{"compound": "non-crystalline Ga40O60 (at.%)", "system": "H(i), averaged over sites", "method": "r2SCAN", "remark": "the same calculation in HSE06 failed its lab check; a learned potential made the glass", "E(+/−) - E_VBM [eV]": 2.93}
{"compound": "amorphous Hf56Y34Ta10 oxide", "method": "r2SCAN+rVV10", "remark": "a learned potential made the glass; this method failed its lab check; its conductivities tend to be low", "κ at 300 K in the Allen-Feldman model [W/(m K)]": 0.839, "300 K thermal diffusivity [mm²/s]": 0.338}
{"compound": "non-crystalline Hf0.75Si0.25O1.556N0.296", "method": "r2SCAN+rVV10", "remark": "a learned potential made the glass", "amorphous limit of thermal conductivity (Cahill–Pohl) at 300 K [W/(m K)]": 0.90, "high-temperature amorphous limit of thermal conductivity (Cahill–Pohl) [W/(m K)]": 1.0, "longitudinal speed of sound [km s⁻¹]": 4.73, "transverse speed of sound [km s⁻¹]": 2.49}
{"compound": "non-crystalline Sr20Ti20O60 (at.%)", "system": "C(i), averaged over sites", "method": "HSE06", "remark": "this method missed its lab check; a learned potential made the glass", "vertical defect level above E_v, charge state +1 to +2 [eV]": 1.83, "vertical trap depth below the conduction band edge for q = +1 → +2 [eV]": 2.95, "vertical defect level above E_v, charge state 0 to +1 [eV]": 2.04, "vertical trap depth below the conduction band edge for q = 0 → +1 [eV]": 2.77, "vertical defect level above E_v, charge state -1 to 0 [eV]": 2.20, "vertical trap depth below the conduction band edge for q = -1 → 0 [eV]": 2.60}